r2SCAN predicts that Al2PtCo2IrMn2 (space group No. 115) has a computed E_gap of 0.00 eV.

r2SCAN gives Fe7Pd9 (space group I4/mmm) (+1% biaxial strain in the (110) plane) (remark: not the ground state) a computed E_gap of 0.00 eV.

PBEsol gives CaRuC (calcium ruthenium carbide) (space group No. 129) (pressurized to 4.5 GPa) a computed E_gap of 0.00 eV.

r2SCAN predicts that Co4Mn3Fe (space group Im-3m) has a computed E_gap of 0.00 eV.